Simulation summary

Compound	Symmetry	Case	Theory	Remark	Relaxed cleavage energy (sum over both faces, 1×1 cell) [J/m2]
InP	F-43m	cleavage on the (100) plane, cut between atomic planes 1.48 Å apart, with P outermost on one side and In on the other	r2SCAN+rVV10 on r2SCAN geometries	not checked against measurements; the clean faces are a reconstruction, which may need heat to form; may depend on the slab's thickness	3.24